Calculated properties

Cu_Ru substitution at the CSL Σ7 (321)[1̄11] symmetric tilt boundary in RuAl (CsCl structure), substitutional at a Ru site 2.2 Å from the GB plane, one solute per 1.00 nm² | r2SCAN (remark: not checked against measurements) | segregation energy relative to a substitutional site in bulk RuAl (negative = favorable segregation): -0.08 eV